gas-phase reaction SbH2(OiPr) → SbH + iPrOH | ωB97M-V//PBE0-D3(BJ) (remark: not checked against measurements) | enthalpy change of the reaction at 298 K: 92.8 kJ mol⁻¹ | Gibbs free energy of reaction at 298 K and 1 bar: 49 kJ mol⁻¹ | Gibbs free energy of reaction at 500 K and 1 bar: 19 kJ mol⁻¹ | Gibbs free energy of reaction at 700 K and 1 bar: -12 kJ mol⁻¹
gas-phase reaction Al(CH3CH(CH2)CH3)2(acac) → Al(CH3CH(CH2)CH3)(CH3CHCH2)(acac) + CH3, acac: acetylacetonate | ωB97M(2)//PBE0-D3(BJ) (remark: not checked against measurements) | molar reaction enthalpy at 298 K: 355.4 kJ mol⁻¹
the gas-phase reaction HfI4 + Si(O)(OSiH3)2 → Hf(OSiI(OSiH3)2)I3, second reactant: a molecular model of a silanone, which is an Si=O; surface modeled: silica | PW6B95-D3(BJ)//ωB97X-D3(BJ) (remark: not checked against measurements) | ΔH of reaction at 298 K: -291.8 kJ mol⁻¹
gas-phase oxidative addition Rh(C2H4)Cp + Si2H6 → Rh(C2H4)(SiH3)2Cp | ωB97M-V//ωB97X-D3(BJ) (remark: this method missed its lab check on transition metals' reaction enthalpies) | ΔH of reaction at 298 K: -224.1 kJ mol⁻¹ | Gibbs free energy of the products relative to the reactants at 100 °C and 1 bar: -157.6 kJ mol⁻¹ | Gibbs free energy of the products relative to the reactants at 200 °C and 1 bar: -139.4 kJ mol⁻¹ | Gibbs free energy of the products relative to the reactants at 300 °C and 1 bar: -121.4 kJ mol⁻¹ | Gibbs free energy of the products relative to the reactants at 400 °C and 1 bar: -103.5 kJ mol⁻¹
gas-phase reaction GaMe2(OiPr) + NH3 → GaMe2(NH2) + iPrOH | CCSD(T)//PBE0-D3(BJ) (remark: not checked against measurements) | enthalpy change of the reaction at 298 K: 23.8 kJ mol⁻¹
the gas-phase reaction CH3C(CH3)O → CH3C(CH2)O + H | rev-vdW-DF2//PBE0-D3(BJ) (remark: not checked against measurements) | molar reaction enthalpy at 298 K: 396.4 kJ mol⁻¹
insertion GeCl$_{4}$(g) + SiCl$_{2}$(g) → GeCl$_{3}$SiCl$_{3}$(g) | PW6B95-D3(BJ)//ωB97X-D3(BJ) | ΔH of reaction at 298 K: -183.9 kJ mol⁻¹
gas-phase reaction B(NiPr2)3 → BH(NiPr2)2 + iPrN=CMe2 | PBE0-D3(BJ) (remark: not checked against measurements) | enthalpy change of the reaction at 298 K: 90.9 kJ mol⁻¹ | entropy of reaction at 298 K and 1 bar: 246 J/(mol K)